First-principles data

hybrid DFT (HSE06) run on YRh2GeAs in I4mm finished: calculated band gap = 0.00 eV
DFT-PBEsol run on CsRbNaAlH6 in F-43m, +1% biaxial strain in the (001) plane finished: static dielectric constant = 8.9